Formula & Symmetry & System & Functional & Remark & V/N [A^3/atom] \\
\hline
Al₂Cu₂NiPtTi₂ & P-4m2, tetragonal & - & DFT-PBEsol & - & 13 \\
Nb3Mo2CrC2N4 & Cm & - & HSE12s & - & 10 \\
NiCo₃ & P-6m2, hexagonal & +0.5% biaxial strain in the (0001) plane & MEAM (force field) & - & 11 \\
Bi₃Mg₄K & R-3m, rhombohedral & - & MS2 & - & 32 \\
Zn₂CuV & P4/mmm, tetragonal & - & DFT-PBEsol & not the ground state & 13 \\
Pd₃Pt₃Y₂ & Pmmm, orthorhombic & +1% biaxial strain in the (001) plane & rMS-RPBEl & - & 17 \\
AlZnBa₂ & Imm2, orthorhombic & -1.5% biaxial strain in the (100) plane & optB88-vdW & - & 33 \\
CuMnYP₂ & I-4m2, tetragonal & - & WC & not the ground state & 14 \\
Al₂In₃P₅ & R-3m, rhombohedral & - & DFT-PBEsol & - & 19 \\
Ga₄Ti₂Hf & Immm, orthorhombic & - & DFT-HSE06 & - & 16 \\
Mg₆Cd₂S₅Te₃ & P3m1, trigonal & - & DFT-PBEsol & - & 27 \\
AuNaRb₂H₆ & I4/mmm, tetragonal & - & TPSSh & - & 18 \\
IrMnSrAs₂ & F222, orthorhombic & -1.6% uniaxial strain along [001] & DFT-PBEsol & - & 19 \\
GaAlN2 & C2/m & - & DFT (LDA) & - & 9 \\
Ce2Se2BrCl & P-4m2 & +2% uniaxial strain along [001] & DFT-PBEsol & - & 24 \\
CdKFBrCl & P1, triclinic & - & PET-MAD-S 1.6 (machine-learned potential) & - & 27 \\